| Compound | Case | Functional | Remark | Energy relative to the bulk β (C2/m) phase and free H2O at 0 K [meV per cation] |
|---|---|---|---|---|
| freestanding 6-cation-layer (-201) slab cleaved from bulk C2/m β-Ga2O3 | indexing cell 12.2 × 3.0 × 5.8 Å, surface cell 2×1, H2O coverage per face: 4 per 45 Å² | PBEsol on r²SCAN+rVV10 geometries | not checked against measurements | -175.1 |